DFT results

- amorphous InGaZnO4 of low density (5.24 g/cm³), Ga atom (bonded to 4 O; 3.85 Å from the defect) at interstitial H (charge +1; as a hydroxyl; nearest metals Ga at 2.4 Å, In at 2.6 Å, Zn at 2.7 Å, Ga at 2.9 Å and Zn at 3.4 Å): LAK on r2SCAN geometries (remark: such values missed their lab check; a learned potential made the glass) NQCC C_Q for Ga-71 14.2 MHz
- amorphous oxide with a metal composition of In:Ga:Zn = 1:1:4, Ga atom (bonded to 4 O; 3.30 Å from the defect) at an O vacancy with one H 3.4 Å away (charge -1; as H on metal; the missing O was bonded to 1 Ga and 2 Zn; the metals nearest to the vacant site are Zn at 1.6 Å, Zn at 1.7 Å, Zn at 2.1 Å, Zn at 2.2 Å and Zn at 3.3 Å): HSE06 on r2SCAN geometries (remark: such values missed their lab check; a learned potential made the glass; it may ionize in a larger cell; metals trap two of the electrons, and in HSE06 such forms are almost never as stable as charge +1; includes a lasting rearrangement of the glass) NQCC C_Q for Ga-71 -7.8 MHz
- amorphous form of Ga$_2$O$_3$, Ga atom (bonded to 4 O at 1.82 to 1.94 Å), quenched, defect-free, sample ID 7: LAK on r2SCAN geometries (remark: such values missed their lab check; a learned potential made the glass) NQCC C_Q for Ga-71 15.6 MHz
- amorphous oxide with a metal composition of In:Ga:Zn = 1:4:1, Ga atom (bonded to 5 O; 2.72 Å from the defect) at interstitial H (charge -1; as a hydroxyl; nearest metals Ga at 2.5 Å, Ga at 2.5 Å, Ga at 2.7 Å, Ga at 2.9 Å and Zn at 2.9 Å): LAK on r2SCAN geometries (remark: such values missed their lab check; a learned potential made the glass; metals trap two of the electrons, and in HSE06 such forms are almost never as stable as charge +1; includes a lasting rearrangement of the glass) NQCC C_Q for Ga-71 -13.8 MHz
- amorphous oxide with a metal composition of In:Ga:Zn = 2:1:3, Ga atom (bonded to 4 O; 2.88 Å from the defect) at an O vacancy with one H 2.6 Å away (charge -1; as H on metal; the missing O was bonded to 3 In and 1 Zn; the metals nearest to the vacant site are In at 1.8 Å, Zn at 2.3 Å, In at 2.3 Å, In at 2.6 Å and Zn at 2.8 Å): HSE06 on r2SCAN geometries (remark: such values missed their lab check; a learned potential made the glass; it may ionize in a larger cell; metals trap two of the electrons, and in HSE06 such forms are almost never as stable as charge +1) NQCC C_Q for Ga-71 -10.4 MHz
- amorphous oxide of In and Ga in the atomic ratio 1:1, Ga atom (neighbours O at 1.82, 1.87, 1.93 and 2.33 Å; H at 1.55 Å; nearest metal Ga at 3.01 Å; 1.55 Å from the defect) at interstitial H (charge -1; as H on metal; nearest metals Ga at 1.5 Å, Ga at 1.7 Å, Ga at 2.9 Å, In at 3.0 Å and In at 3.3 Å): LAK on r2SCAN geometries (remark: such values missed their lab check; a learned potential made the glass; usually not the lowest form at this charge; the sign means little, as η is near 1) NQCC C_Q for Ga-71 -19.0 MHz, electric-field-gradient (EFG) asymmetry η 0.93
- amorphous oxide with a metal composition of In:Ga:Zn = 3:1:2, Ga atom (bonded to 4 O; 3.78 Å from the defect) at interstitial H (charge +1; as a hydroxyl; nearest metals Zn at 2.4 Å, Zn at 2.5 Å, Zn at 2.7 Å, Zn at 2.8 Å and Ga at 3.1 Å): LAK on r2SCAN geometries (remark: such values missed their lab check; a learned potential made the glass; the sign means little, as η is near 1) NQCC C_Q for Ga-71 -12.7 MHz
- amorphous Ga-Zn oxide (Ga:Zn = 5:1), Ga atom (bonded to 4 O; 3.66 Å from the defect) at interstitial H (charge -1; as a hydroxyl; nearest metals Ga at 2.3 Å, Ga at 2.5 Å, Ga at 2.6 Å, Zn at 2.7 Å and Ga at 2.9 Å): HSE06 on r2SCAN geometries (remark: such values missed their lab check; a learned potential made the glass; metals trap two of the electrons) NQCC C_Q for Ga-71 -6.2 MHz
- amorphous oxide of In and Ga in the atomic ratio 1:5, Ga atom (bonded to 4 O; 3.08 Å from the defect) at an O vacancy (charge +2; the missing O was bonded to 4 Ga; nearest metals Ga at 2.1 Å, Ga at 2.3 Å, Ga at 2.4 Å, Ga at 2.7 Å and Ga at 3.1 Å): HSE06 on r2SCAN geometries (remark: such values missed their lab check; a learned potential made the glass; includes a lasting rearrangement of the glass) NQCC C_Q for Ga-71 17.5 MHz
- amorphous oxide with a metal composition of In:Ga:Zn = 3:1:1, Ga atom (bonded to 4 O; 2.95 Å from the defect) at an O vacancy with one H 2.2 Å away (charge -1; as H on metal; the missing O was bonded to 2 In and 1 Zn; the metals nearest to the vacant site are In at 1.6 Å, Zn at 1.7 Å, In at 2.4 Å, Ga at 3.3 Å and In at 3.5 Å): LAK on r2SCAN geometries (remark: such values missed their lab check; a learned potential made the glass; it may ionize in a larger cell; metals trap two of the electrons, and in HSE06 such forms are almost never as stable as charge +1) NQCC C_Q for Ga-71 25.9 MHz
- amorphous oxide of Ga and Zn in the atomic ratio 2:1, Ga atom (bonded to 4 O; 3.26 Å from the defect) at an O vacancy (charge +2; the missing O was bonded to 3 Ga; nearest metals Ga at 2.7 Å, Ga at 2.7 Å, Ga at 3.3 Å, Zn at 3.3 Å and Ga at 3.3 Å): LAK on r2SCAN geometries (remark: such values missed their lab check; a learned potential made the glass) NQCC C_Q for Ga-71 -30.6 MHz
- amorphous In-Ga-Zn oxide (In:Ga:Zn = 1:2:1), Ga atom (bonded to 4 O; 3.40 Å from the defect) at interstitial H (charge +1; as a hydroxyl; nearest metals Ga at 2.5 Å, Zn at 2.5 Å, Zn at 2.6 Å, In at 2.8 Å and Ga at 3.0 Å): HSE06 on r2SCAN geometries (remark: such values missed their lab check; a learned potential made the glass) NQCC C_Q for Ga-71 15.2 MHz